a (1 0 0)-oriented orthorhombic intermetallic La5IrGa2 surface (Pbam) (15.8 Å film) was studied in r²SCAN, where its density of states within about 0.2 eV of the Fermi energy equals 0.986 states/eV per atom. Within HSE, the (0 0 1) facet of cubic Hf4AuS8 (hafnium gold sulfide) (F-43m) (5.2 Å film) is found to have a density of states within about 0.2 eV of the Fermi energy of 0.382 states/eV per atom. Within r²SCAN, tetragonal intermetallic Co3NiCu3 (I4mm) is found to have a density of states within about 0.2 eV of the Fermi energy of 0.725 states/eV per atom, a spin polarization P close to the Fermi level of -60.19 % and a max. atomic spin moment ms of 1.967 μ_B. A (100)-oriented film of ordered Hf0.8Ti0.2C (about 7 Å thick ({310} on the underlying cubic axes), with Ge for the outermost C) was studied in GGA-PBEsol, where its density of states within about 0.2 eV of the Fermi energy equals 0.390 states/eV per atom. Within SG4, a (1 1 0)-oriented cubic intermetallic NbRuNiAl surface (F-43m) (8.6 Å film) is found to have a density of states within about 0.2 eV of the Fermi energy of 0.763 states/eV per atom. Within GGA-PBEsol, tetragonal ordered Zr0.8Ti0.2In (P4/mmm) is found to have a density of states within about 0.2 eV of the Fermi energy of 0.709 states/eV per atom, a Voigt–Reuss–Hill shear modulus of 53.62 GPa, an isotropic Young's modulus in the Voigt–Reuss–Hill (VRH) scheme of 137.5 GPa, an elastic stiffness coefficient c11 of 174.1 GPa, an elastic stiffness coefficient c12 of 58.30 GPa and an elastic stiffness coefficient c13 of 83.42 GPa. The (100) surface of Au2SnBi (Pmmn) (4.4 Å film) was studied in HSE, where its density of states within about 0.2 eV of the Fermi energy equals 0.355 states/eV per atom. Within r2SCAN+SOC, hexagonal intermetallic Sr6PtBi2 (P-62m) is found to have a density of states within about 0.2 eV of the Fermi energy of 0.605 states/eV per atom.